[vdW-DF-cx] Sn2PtS4Se2 [C2/m], +1% biaxial strain parallel to (100): theoretical energy gap = 0.47 eV
[DFT-HSE06] AgAuAl2S4 [I-4]: atomic volume = 21.1 Å³ per atom
[DFT-r2SCAN] ordered AlP0.2Sb0.8 [R3m]: atomic volume = 27.6 Å³ per atom
[EAM (force field)] PtCu3 [P63/mmc]: total energy with respect to the Pm-3m structure = 1.96 meV/atom
[DD-RSH-CAM] ordered Ga0.5Al0.5N [P3m1]: theoretical energy gap = 4.81 eV
[LAK] ordered Ga0.5Al0.5As0.5Sb0.5 [Pmm2], -1.5% biaxial strain parallel to (001): theoretical direct gap Eg,dir = 0.840 eV
[DFT-r2SCAN] MgO2 [Pa-3], -1.5% biaxial strain in the (001) plane, other dimensions held: E(ε) − E(0) = 4.806 meV/atom, avg. in-plane stress (+ = tension) = -5.657 GPa
[HISS] Sn3NO4F3 [R3] (remark: without LO-TO splitting): highest optical phonon frequency at Γ = 1492 cm^-1